With r2SCAN+rVV10, we obtain for the reaction In-O-H* + Zr(NMe2)4 → In-O-Zr(NMe2)3* + HNMe2 (next cycle's ligand exchange; following O-H* + InMe3 → O-InMe2* + CH4 and then O-InMe2* + H2O → O-InMe(OH)* + CH4 and then O-InMe(OH)* + H2O → O-In(OH)2* + CH4; the grafted In is bonded to one O and one OH of the surface) on α-cristobalite SiO2(101) surface with 4.9 single silanol groups/nm² (1.63 nm² cell) (remark: this method missed its lab check on barriers; a barrierless path may exist; a lower path may exist; the starting surface has a lower form) a reaction barrier with respect to the adsorbed initial state of 0.45 eV, an energy of the transition state with respect to the infinitely separated reactants of -1.90 eV, a transition-state energy relative to the adsorbed products of 1.07 eV and an overall ΔE‡ including the desorption step (greatest rise from any state to any that follows it) of 1.46 eV. Calculations on an O atom (bonded to C; one of 3 alike) of intact adsorbed dicobalt hexacarbonyl tert-butylacetylene on bare m-HfO2(-111) surface (coverage 0.76 per nm²) with r2SCAN ΔSCF on r2SCAN+rVV10 geometries (remark: not checked against measurements; at best metastable, as a reacted form is lower) yield an initial-state part of the O 1s shift (relative to O bonded to C in gaseous CCTBA) of -0.13 eV.